DFT-HSE06 gives BaClBr (P4/nmm) an average volume per atom of 35.6 Å³/atom. PET-OMAD-S (machine-learned potential) predicts that RhSi2 (Fm-3m) has an average volume per atom of 14.9 Å³/atom. DFT-PBEsol predicts that WMoGa2O8F2 (P-4m2) (-1.6% uniaxial strain along [100]) has an average volume per atom of 13.1 Å³/atom. rVV10 gives Ca2LaC2 (R-3m) an average volume per atom of 24.4 Å³/atom. PET-OMAD-S+D3(BJ) (machine-learned potential) predicts that Sr2TaNbF14 (Pm) (-1.5% biaxial strain in the (001) plane) has an average volume per atom of 12.6 Å³/atom. r2SCAN+rVV10 gives ZnCuNiTa (F-43m) an average volume per atom of 13.0 Å³/atom. PET-OMat-S (machine-learned potential) predicts that MoLaGeN (P4/nmm) has an average volume per atom of 17.8 Å³/atom. SCAN+rVV10 gives AlGa2BN4 (P-42m) an average volume per atom of 9.6 Å³/atom.